formula  space group  system  functional  remark  result
V$_{3}$RuRh$_{4}$  Amm2  neutral Ru vacancy (Vac$_\text{Ru}$), 32-atom cell, μ$_{i}$ = μ$_{i}$(pure element)  r²SCAN+rVV10  doubtful: the cells may be in different spin or electronic states, so their differences needn't come from the stated change  ΔE$_{f}$ 1.94 eV
Ga$_{4}$P$_{3}$As  Cmc2$_{1}$  -  r²SCAN  -  length of lattice vector a 7.763 angstrom; cell length b 13.43 angstrom; c 6.396 angstrom
Pd$_{3}$Ge$_{4}$(11$\bar{2}$0) surface  R$\bar{3}$m  7.9 Å thin film  PBEsol  -  DOS near E$_{F}$ (about ±0.2 eV) 0.483 states/eV per atom
Ba$_{2}$SrAu  P4/mmm  neutral Au vacancy (VAu), 32-atom cell, μ$_{i}$ = μ$_{i}$(pure element)  SevenNet-0 (machine-learned potential)  -  ΔE$_{f}$ 1.29 eV
MgTaRh$_{2}$(110) surface  P4/mmm  4.3 Å thin film  PBEsol  -  mean nearest-neighbor separation 2.607 angstrom; height difference between the highest and lowest nuclei in the film 2.290 angstrom; min. internuclear distance 2.534 angstrom
HfS2  R-3m  sheet, 1 layer  PET-OMat-S+D3(BJ) (machine-learned potential)  -  cleavage energy E$_{cl}$ 0.39 J/m2
AuCuGa$_{2}$O$_{4}$  P$\bar{6}$m2  Ni substitutional on Cu (NiCu), sublattice concentration 1/4  PBEsol+SOC  -  total spin magnetic moment of the cell 0.975 Bohr magnetons; largest local spin magnetic moment μ$_{spin}$ 0.674 Bohr magnetons; highest atom-resolved orbital moment m$_{L}$ in absolute value 0.239 Bohr magnetons
Co2ZrSi2  I4/mmm  Au substituting for Co, 1 in 10  r²SCAN  -  DOS near E$_{F}$ (about ±0.4 eV) 0.540 states/eV per atom